Computed values

Task: estimate the RPBE + transition-state theory with a kT/h prefactor result for an O dangling bond (backed by one Al and one H) near the interface of amorphous Al2O3 on monolayer WSe2 (0.9 Å into the amorphous Al2O3 from interface 2, total charge 0, reaction: O-H + H′2 → O-H′ + HH′) (remark: one path at one site in one model; an end point may not be fully relaxed; not checked against measurements).
Answer: log10 of the zero-point-corrected forward rate per second (at 125 °C) -5.6, log10 of the zero-point-corrected forward rate per second (at 400 °C) 2.2, log10 of the zero-point-corrected reverse rate per second (at 125 °C) -5.5 and log10 of the zero-point-corrected reverse rate per second (at 400 °C) 2.3

Q: What does DFT-LDA give for monoclinic (P21/c) HfO2 with Mg on 6.25% of the cation sites and compensating vacancies on 3.12% of the O sites (clamped to the polar phase's (111) plane at -2% biaxial strain, in its own lowest orientation, one quasi-random Hf30Mg2O62 cell) (remark: not checked against measurements; the monoclinic phase is strongly distorted)?
A: The mean static permittivity (at fixed strain) is 22.3, the static permittivity normal to the film (at fixed strain, with its long axis at about 55° to the film's normal, its twofold axis at about 55° to the film's normal and the normal within its acute angle) is 21.7, the mean optical permittivity is 4.88, the lowest principal static permittivity (at fixed strain) is 17.0, the middle principal static permittivity (at fixed strain) is 20.3 and the highest principal static permittivity (at fixed strain) is 29.6.

Task: estimate the r²SCAN+rVV10//rev-vdW-DF2 result for the reaction Si2H6* → 2 SiH3* on Si-terminated NbSi2(10-12) precovered with 6.5 Br per nm² (1.53 nm² surface supercell) (remark: not checked against measurements; the surface itself rearranges; an adsorbed state may be short-lived).
Answer: reaction energy (each species adsorbed separately) -0.18 eV

Q: What does rev-vdW-DF2 give for AlH3(N(CH3)3) on Al/Co-terminated CoAl(110) with 3.3 PF3 nm⁻² preadsorbed (0.91 nm² surface supercell)?
A: The shortest bond from adsorbate Al to surface Co is 2.32 Å, the shortest bond from adsorbate Al to surface Al is 2.56 Å, the shortest bond from adsorbate H to surface Co is 1.54 Å, the shortest bond from adsorbate H to surface Al is 1.89 Å, the Al-N bond length within the adsorbate is 2.00 Å and the C-N bond length within the adsorbate is 1.49 Å.

Task: estimate the DFT (PBEsol) result for randomly distributed Zr vacancies in dizirconium silicide [I4/mcm, tetragonal] (9% of Zr sites or 6.2 defects per 100 total sites, initial magnetic moments parallel) (remark: from only one cell; not fully relaxed; relaxed without spin).
Answer: root-mean-square displacement of the atoms from their lattice sites 0.17 Å and largest principal strain against the perfect crystal at equal volume (in any cell, uncertain by up to 2 points) 0.9 %

Task: estimate the DD-r²SCAN result for the v_{O}-Ge_{Si} associate in alpha-quartz silica [P3221, trigonal] (lowest-energy configuration for each charge state) (remark: not checked against measurements).
Answer: lowest principal value of the elastic dipole (positive if it expands the crystal) (charge 0) -8.7 eV, middle principal value of the elastic dipole (positive if it expands the crystal) (charge 0) 1.2 eV and highest principal value of the elastic dipole (positive if it expands the crystal) (charge 0) 2.6 eV

Q: What does optB88-vdW//rev-vdW-DF2 give for the reaction Mo((CH3)3CN)2(N(CH3)2)2* → Mo((CH3)3CN)2(CH3NCH2)(N(CH3)2)* + H* on Mo(110) precovered with 4.6 CO per nm² (1.75 nm² cell) (remark: the same calculation in rev-vdW-DF2 missed its lab check on clean surfaces' barriers; any barrier to entering the layer is left out)?
A: The energy of the transition state relative to the gas-phase reactant is -4.50 eV.

Task: estimate the harmonic transition-state theory on RPBE//rev-vdW-DF2 result for the reaction SiHI2* → SiHI* + I* on Si-terminated Mo5Si3(110).
Answer: log10 of the forward rate constant in s⁻¹ (200 °C) 7.5, log10 of the forward rate constant in s⁻¹ (300 °C) 8.4, log10 of the forward rate constant in s⁻¹ (400 °C) 9.0 and log10 of the backward rate constant in s⁻¹ (300 °C, per site at unit coverages) 4.1

Q: What does r2SCAN meta-GGA give for a vacancy of As next to interstitial H in zinc-blende AlAs [F-43m] (charge +2, C3v symmetry, local vibrational mode: the 2nd highest of 3, a bend or wag of H across its bond to Al, 2-fold degenerate)?
A: The harmonic wavenumber is 543 cm-1 and the harmonic wavenumber (64-site cell, one k-point) is 544 cm-1.

Task: estimate the optB88-vdW//rev-vdW-DF2 result for the surface reaction SiH3CH3* → SiH2CH3* + H* on the silicon-terminated (111) face of C54-phase TiSi2 at an initial CH3 coverage of 10.3 per nm² (1.36 nm² surface supercell) (remark: the same calculation in rev-vdW-DF2 missed its lab check on clean surfaces' barriers; the surface itself rearranges; the layer rearranges into a lower form than its reference; the layer has a lower arrangement that the search missed; the barrier may be too high, as the path starts above the reactants' lowest state; counts from the reactant's rearranged layer; may include a further rebuilding of the surface).
Answer: activation barrier from the adsorbed reactant 2.44 eV

Task: estimate the one-shot HSE06 on r²SCAN+rVV10 orbitals and geometries result for an unsupported (0001) film of hexagonal (P-3m1) La2O3, 4 cation layers thick (2×2 slab with H2O adsorbed on both sides, 1 per 53 Å² on each, indexed to a 3.9 × 3.9 × 6.1 Å cell) (remark: the same calculation in r2SCAN+rVV10 missed its lab check; it may have no barrier to the lower form; only metastable).
Answer: surface energy (mean of both faces, relative to the crystal and free H2O at 0 K) 0.47 J/m2 and energy change from the bare film (per H2O taken up, negative if favorable) -0.830 eV

Q: What does PBEsol on HSE06 geometries give for the Ga_{Al}-C_{O} associate in corundum (alumina) (charge +3, spin 1/2, about C1 symmetry, nucleus: O with 3 Al at 1.84 to 1.96 Å and 1 Ga at 1.91 Å, 2.58 Å from the atom with the most spin)?
A: The isotropic ¹⁷O hyperfine coupling a is -14.5 MHz, the axial ¹⁷O hyperfine coupling b (A∥ = a + 2b) is -9.87 MHz, the quadrupole coupling eQVzz/h of ¹⁷O is 3.01 MHz and the net spin on the atom (in its Voronoi cell) is 0.058 electrons.

Task: estimate the HSE06-D3(BJ)//r²SCAN+rVV10 result for the reaction Mg* + 2 F* + 2 Al(CH3)3(g) → Mg vacancy + Mg(CH3)2(g) + 2 AlF(CH3)2(g) at a top Mg atom (originally bonded to 3 O and 3 F) on fluorinated MgO(111), with 13.1 F per nm² (1.22 nm² cell) (remark: r2SCAN+rVV10 missed its lab check on which materials etch).
Answer: overall reaction energy per atom removed 7.06 eV

Task: estimate the DD-PBE0 on HSE06 geometries result for the S_{O}-C_{O} associate in m-hafnium oxide (charge -1, spin 1/2, on the O site with 4 Hf at a mean 2.20 Å and the O site with 3 Hf at a mean 2.08 Å, about C1 symmetry, nucleus: S with 4 Hf at 2.37 to 3.02 Å, 1 C at 2.39 Å and 1 O at 2.70 Å, part of the defect, 2.39 Å from the atom with the most spin) (remark: this charge is never the stable one; the sign means little, as η is near 1).
Answer: quadrupole coupling eQVzz/h of ³³S 12.2 MHz

Q: What does rev-vdW-DF2 give for atomic Cl on a single SnS2 sheet (1T polytype, isolated adatom) (remark: the same calculation in r2SCAN+rVV10 missed its lab check on barriers)?
A: The hopping diffusion barrier in the easiest direction is 0.320 eV.

Q: What does RPBE//r²SCAN+rVV10 give for the reaction 1/2 Cl2(g) → Cl(surface) on Cl/diamond(100), coverage 4.0 Cl nm⁻², adsorbed on the clean 2×1 reconstruction with symmetric dimers (surface unit cell of 1.01 nm²) (remark: r2SCAN+rVV10 missed its lab check on metals; r2SCAN+rVV10's magnetism here may be an artefact)?
A: The mean reaction energy (from zero up to this coverage) is -1.69 eV and the mean reaction energy (from 2.0 per nm² up to this coverage) is -1.68 eV.

Q: What does PBEsol on r²SCAN geometries give for Zn on V's site in V2N [P-31m] (remark: not checked against measurements)?
A: The solution energy (against bulk Zn and bulk V) is 2.73 eV.

Q: What does r2SCAN meta-GGA give for an O atom (bonded to 1 In, 1 Ga and 1 Zn at 1.86 to 2.13 Å) in a-In–Ga–Zn–O with cation ratio In:Ga:Zn = 2:3:1 (quenched, defect-free, sample ID 6) (remark: such values missed their lab check; a learned potential made the glass)?
A: The quadrupole coupling C_Q of ¹⁷O is -1.94 MHz and the field-gradient asymmetry η is 0.51.

Q: What does HSE06 hybrid DFT give for a Tc_{Ti} center in rutile (titanium dioxide) (spin-polarized, total moment 1 μB at charge state +2 and 2 μB at charge state +1) (remark: depends on the cell's size; such energies were too low in their lab check)?
A: The vertical emission energy if radiative (electron capture at charge +2) is 1.07 eV and the vertical photoionization energy (electron release from charge +1) is 2.91 eV.

Task: estimate the B3LYP-D4/C-PCM with no outer waters result for [MoO(C3H2O4)(H2O)3] (solvent: water) (distorted octahedral, singlet, ligand bound by 2 carboxyl O; ligand, in any protonation state: malonate).
Answer: bond length from Mo to the ligand's carboxyl O 2.070 Å, bond length from Mo to oxo 1.680 Å, shortest bond length from Mo to water 2.146 Å and longest bond length from Mo to water 2.398 Å

Task: estimate the RPBE on rescaled rev-vdW-DF2 geometries result for diffusion of subsurface N toward the Al-terminated RuAl(100) surface (7 N adatoms per cell (9.8 per nm²), the least tightly bound one going from its lowest-energy absorbed state 2.15–4.3 Å deep to the lowest-energy one up to 2.15 Å deep, the rest staying on the surface) (remark: not checked against measurements; the saddle leads to a state with another adatom moved; not the effective barrier, as the route passes a lower minimum that would trap the atom).
Answer: energy of the saddle point relative to the starting site (without zero-point energy) 1.57 eV

Task: estimate the RPBE on rescaled r²SCAN geometries result for the interstitial-interstitial H–O complex in cobalt [Fm-3m, cubic] (108-site supercell, H–O distance 2.52 Å, 2 shared host neighbors, H coordinated by 6 Co and O by 6 Co) (remark: not checked against measurements).
Answer: binding energy (positive if they attract) 0.013 eV

Task: estimate the ωB97X-D3(BJ) result for an intermediate of the gas-phase ligand exchange Ta((CH3)3CN)(N(CH3)2)3 + BCl3 → Ta((CH3)3CN)(N(CH3)2)2Cl + BCl2N(CH3)2 (on the singlet surface, new bonds made with the old ones still present).
Answer: Ta-N distance (bond that the reaction breaks) 2.32 Å, Ta-N Mayer bond order (bond that the reaction breaks) 0.36, B-Cl distance (bond that the reaction breaks) 1.89 Å, B-Cl Mayer bond order (bond that the reaction breaks) 0.98, Ta-Cl distance (bond that the reaction forms) 2.76 Å and Ta-Cl Mayer bond order (bond that the reaction forms) 0.33

Task: estimate the r²SCAN on r²SCAN+rVV10 geometries result for intact adsorbed CF3COOH on OH/H-terminated Si(100)-(2×1) (one of each per dimer, all OH on the same side of the dimer row) (at a coverage of 0.85/nm²) (remark: the surface is metastable, as it has a lower form; at best metastable, as a reacted form is lower).
Answer: shift of the vacuum level by the adsorbate (relative to the adsorbate-free surface) 0.34 eV